{"compound": "hcp Ru, (303̄1)[12̄10] symmetric tilt GB", "system": "pulled perpendicular to the grain boundary at 0 K, cross-sectional lattice fixed, 60 sites, minimum width 2.7 Å, boundaries spaced 12 Å, plane waves to 450 eV, strain counted from the clean bicrystal", "method": "r²SCAN", "remark": "a lower structure of the boundary may exist; the cell's two boundaries interact", "distance between the Ru-Ru neighbours that the load stretches most (at the highest stress) [Å]": 4.88, "radius of the largest void, to the nearest nucleus (at the highest stress) [Å]": 2.7, "largest lateral slip between neighbouring atoms (at the highest stress) [Å]": 0.8}